Simulation summary

We ran r²SCAN+rVV10 on Pca2₁ Hf0.5Zr0.5O2 with Ba on 3.12% and Ta on 6.25% of the cation sites (relaxed lattice parameters and positions (zero stress), one Zr15Hf14Ta2BaO64 SQS, no configurational averaging) (remark: not checked against measurements) and found that its mean high-frequency relative permittivity is 4.95. When P21/c HfO2 with 9.38% of the cations replaced by La and 9.38% by V (relaxed lattice parameters and positions (zero stress), one Hf26La3V3O64 SQS, no configurational averaging) is calculated with HSE06 (remark: not checked against measurements), the mean high-frequency relative permittivity is 4.44. We ran LDA on the polar Pca2₁ phase of Hf0.75Zr0.25O2 with 6.25 cat.% Ba and compensating vacancies on 3.12% of O sites (relaxed lattice parameters and positions (zero stress), one Hf23Zr7Ba2O62 SQS, no configurational averaging) (remark: not checked against measurements) and found that its mean high-frequency relative permittivity is 5.19. We ran PBEsol on monoclinic (P21/c) HfO2 with La on 6.25% of the cation sites and compensating vacancies on 1.56% of the O sites, with the dopants filling adjacent cation planes in turn, normal to the polar phase's c axis (stress-free, Hf30La2O63 cell) (remark: not checked against measurements) and found that its mean high-frequency relative permittivity is 4.94. We ran r²SCAN on Pca2₁ HfO2 with Si on 6.25% and Sn on 6.25% of the cation sites (relaxed lattice parameters and positions (zero stress), one Hf28Si2Sn2O64 SQS, no configurational averaging) (remark: not checked against measurements; the polar phase is strongly distorted) and found that its mean high-frequency relative permittivity is 4.54. When Pca2₁ Hf0.5Zr0.5O2 with Y on 3.12% and P on 3.12% of the cation sites (relaxed lattice parameters and positions (zero stress), one Hf15Zr15YPO64 SQS, no configurational averaging) is calculated with r²SCAN (remark: not checked against measurements), the mean high-frequency relative permittivity is 4.77. We ran PBEsol on charge-compensated Lu-doped tetragonal HfO2 (P42/nmc) with Lu on 6.25% of cation sites and vacancies on 1.56% of O sites (epitaxially strained to the (111) plane of the polar phase at +2% biaxial strain, in its own lowest-energy orientation, single Hf30Lu2O63 SQS) (remark: not checked against measurements; the tetragonal cell is distorted, and is tetragonal only on average) and found that its mean high-frequency relative permittivity is 5.04. We ran r²SCAN on Hf0.25Zr0.75O2 (Pca2₁) doped with Ti at 3.12% of the cation sublattice (relaxed lattice parameters and positions (zero stress), one Zr24Hf7TiO64 SQS, no configurational averaging) (remark: not checked against measurements) and found that its mean high-frequency relative permittivity is 5.02. When P21/c HfO2 with 6.25% of the cations replaced by Y and 3.12% by Mo (relaxed lattice parameters and positions (zero stress), one Hf29Y2MoO64 SQS, no configurational averaging) is calculated with HSE06 (remark: not checked against measurements), the mean high-frequency relative permittivity is 4.32. When vacancy-compensated Eu-doped HfO2 (monoclinic, P21/c) with 18.8% Eu on cation sites and 4.69% vacancies on O sites (relaxed lattice parameters and positions (zero stress), one Hf26Eu6O61 SQS, no configurational averaging) is calculated with LDA (remark: not checked against measurements), the mean high-frequency relative permittivity is 4.82. We ran HSE06 on tetragonal Hf0.5Zr0.5O2 in P42/nmc with Gd at 12.5% and Si at 6.25% of the cation sites and O vacancies at 3.12% of the O sites for charge neutrality (relaxed lattice parameters and positions (zero stress), one Hf13Zr13Gd4Si2O62 SQS, no configurational averaging) (remark: not checked against measurements; the tetragonal cell is distorted, and is tetragonal only on average) and found that its mean high-frequency relative permittivity is 4.39. We ran HSE06 on P21/c Hf0.5Zr0.5O2 with 9.38% of the cations replaced by Sc and 9.38% by V (relaxed lattice parameters and positions (zero stress), one Hf13Zr13Sc3V3O64 SQS, no configurational averaging) (remark: not checked against measurements) and found that its mean high-frequency relative permittivity is 4.55. When P21/c Hf0.5Zr0.5O2 with 3.12% of the cations replaced by Ge and 3.12% by Ce (relaxed lattice parameters and positions (zero stress), one Hf15Zr15GeCeO64 SQS, no configurational averaging) is calculated with HSE06 (remark: not checked against measurements), the mean high-frequency relative permittivity is 4.41. When Sr/Ta co-doped tetragonal ZrO2 (P42/nmc) with 6.25% Sr and 12.5% Ta on the cation sites (relaxed lattice parameters and positions (zero stress), one Zr26Ta4Sr2O64 SQS, no configurational averaging) is calculated with r²SCAN (remark: not checked against measurements; the tetragonal cell is distorted, and is tetragonal only on average), the mean high-frequency relative permittivity is 4.93. We ran HSE06 on m-HfO2 (P21/c) with 3.12% Se on the anion sublattice (σ = 0, Hf32O62Se2 supercell) (remark: not checked against measurements) and found that its mean high-frequency relative permittivity is 4.52. When tetragonal (P42/nmc) Hf0.5Zr0.5O2 with Mg on 3.12% of the cation sites and Ta on 6.25% of the cation sites (stress-free, one quasi-random Zr15Hf14Ta2MgO64 cell) is calculated with PBEsol (remark: not checked against measurements; the tetragonal cell is distorted, and is tetragonal only on average), the mean high-frequency relative permittivity is 5.36.